DFT results

MgO (space group Fm-3m), As on Mg's site, charge +1; DFT (r2SCAN); on-site IFC of As (isotropic) 14.9 eV/Å²
third intermediate in the aqueous cleavage of the Si-O bond of SiF3-OSi(OH)2F (a cluster model of SiO2) by acid hydrolysis with H3O⁺, 3 further explicit waters, etchant at 1 mol/L, associative path; at this point: adduct; B3LYP-D4/C-PCM; Si–O distance to the leaving group 1.916 Å
the aqueous reaction H2O + Ti(NH2)3(NHTi(NH2)3) → Ti(NH2)4 + Ti(OH)(NH2)3, undissociated molecules at 1 mol/L in pure water, no explicit solvent; ωB97M-V/C-PCM//B3LYP-D4 (remark: checked against only a few measurements); free energy of reaction ΔG_r (T = 25 °C) -88.3 kJ/mol
an antiparallel bilayer of SnSe2 on GaSe in AbbA AcB stacking, sites lettered from the bottom, anions in capitals, strained to a common lattice; optB86b-vdW (remark: not checked against measurements); dipole potential step (upper vacuum relative to lower vacuum) -58.1 mV
TiN(111) with θ(O) = 1 at the next N sites and θ(H) = 1/3 on top of the O, trimethoxy(propyl)silane adsorbed, 0.93 nm² cell, gas at 10 Pa; transition-state theory on r2SCAN+rVV10 (remark: not checked against measurements; includes a surface proton's move); log10 of the equilibrium fractional coverage by the intact molecule at 250 °C, ignoring reactions -3.9
CH2N adsorbed on Ir(111); optB88-vdW//rev-vdW-DF2 (remark: the same calculation in rev-vdW-DF2 missed its lab check); formation energy E_f with respect to gaseous CH4, NH3 and H2 1.05 eV
L12 ZrRh3, r2SCAN structure; r2SCAN + Boltzmann transport with a constant relaxation time (remark: this method missed its lab check on Hall coefficients for a constant mean free path); 295 K ordinary Hall coeff. (low field, − for electrons, + for holes) 1.81 ×10⁻¹⁰ m³/C
TaN(100) (cubic, clean, distorted), F atom (in F2S; bonded to S; one of 2 alike) of reacted SF6 (split into F2S (on Ta) and 4 × F (on Ta)), coverage 0.65 per nm²; RPBE ΔSCF on r2SCAN+rVV10 geometries (remark: its lab check passed, but had no case like this; the thin slab distorts; the surface is metastable, as it has a lower form; the slab is probably too thin, so it may be 0.4 eV off; other products may be lower); binding energy of the F 1s photoemission line (zero at the Fermi level, calibrated using one measured line) 685.97 eV
AlEt3 adsorbed on bare anatase TiO2(101), coverage 0.86 per nm², intact; r2SCAN+rVV10 (remark: at best metastable, as a reacted form is lower in r2SCAN+rVV10); adsorbate net charge from Bader analysis 0.24 e; change in vacuum level on adsorption -0.08 eV
interstitial H at the coincidence interface of Si-terminated CoSi2(111) with N-terminated wurtzite AlN(000-1), one solute atom per 1.10 nm², matched at 9:13 surface cells, rotated by 13.9°, AlN strained by 0.7% and 0.7%; DFT (r2SCAN) (remark: not checked against measurements; an idealized interface, with no sites tried inside the AlN; the conductor would break within itself first); interstitial-solute segregation energy to the CoSi2 fracture surface from bulk CoSi2 (negative for favorable segregation) -1.44 eV
Na + Cr system (two neutral atoms in free space), lowest electronic state found, relative to the separate atoms; scalar-relativistic PBE0 (remark: not checked against measurements); interatomic potential energy U(r) at r = 1 Å 57.00 eV; interatomic potential energy U(r) at r = 1.1 Å 37.35 eV; interatomic potential energy U(r) at r = 1.2 Å 24.64 eV; interatomic potential energy U(r) at r = 1.3 Å 16.21 eV; interatomic potential energy U(r) at r = 1.4 Å 10.85 eV; interatomic potential energy U(r) at r = 1.5 Å 7.393 eV
gas-phase MoCl2⁺ production via e⁻ + MoCl2(NH2) → MoCl2⁺ + NH2 + 2e⁻; CCSD(T)//ωB97X-D3(BJ) (remark: not checked against measurements); thermochemical onset at 0 K 12.31 eV
β-Si3N4(0001) slab carrying 6.0 OH and 6.0 NH surface groups per nm², (dimethylamino)trimethylsilane adsorbed, 1.50 nm² cell; r2SCAN+rVV10 (remark: the slab has a lower form); closest N···H contact, N of the molecule to H of the surface 1.51 Å; net Bader charge of the adsorbed molecule 0.13 e
wurtzite aluminum nitride (space group P6_3mc, hexagonal), O at an interstitial site (O_i), charge -2, no free-carrier scattering, 1e20 defects/cm³, averaged over directions; r2SCAN + T-matrix and Boltzmann transport (remark: this method missed its lab check on dopants that give free carriers; the defect's scattering is probably a little low); lattice thermal conductivity at room temperature with defect scattering from force-constant changes only (defect mass neglected) 124 W/mK
clean C54 TiSi2(001) surface, surface Ti atom (bonded to H and 8 Si, and to C and Ru of the adsorbate; level with the adsorbate-free surface's top heavy atom; one of 2 alike) beside intact adsorbed RuCp2, coverage 0.64 per nm²; RPBE ΔSCF on r2SCAN+rVV10 geometries (remark: its lab check passed, but had no case like this; the thin slab distorts; the surface is metastable, as it has a lower form; partly dissociated, with a bond stretched by over 18%); XPS chemical shift of Ti 2p3/2 from the substrate component 0.49 eV
substrate-free HfO2 film 6 cation layers thick, cut parallel to the (100) plane of the monoclinic P21/c crystal, with 1 HCl taken up on each face per 27 Å² cell; r2SCAN+rVV10 (remark: not checked against measurements; sensitive to the arrangement of H; the k-mesh can miss a band edge); electron affinity (EA) based on the bulk conduction band edge, averaged over the top and bottom surfaces 4.16 eV